Simulation summary

Crystal & Space group & Method & Result \\
\hline
CaBi₆O₄(AsO₄)₄ & P1̄ & DFT (r2SCAN) & nearest neighbours (As–O) 1.69 Å; nearest neighbours (Bi–O) 2.11 Å; nearest neighbours (Ca–O) 2.35 Å \\
MgPuS₂ & P3̄m1 & DFT (r2SCAN) & plasma frequency 0.33 eV; rms Fermi velocity 1.11 ×10⁵ m/s; resistivity times mean free path 720 ×10⁻¹⁶ Ω m²; lowest plasma frequency 0.16 eV; highest plasma frequency 0.39 eV; resistivity times mean free path along best axis 520 ×10⁻¹⁶ Ω m² \\
WFeIr₂ & Pmmm & DFT (r2SCAN) & mean Bader basin volume (W) 12.8 Å³; mean Bader basin volume (Fe) 9.9 Å³; mean Bader basin volume (Ir) 16.8 Å³ \\
TlCdVCl₆ & C2/c & r²SCAN+U+rVV10 & mean electron effective mass 9.60 m_e \\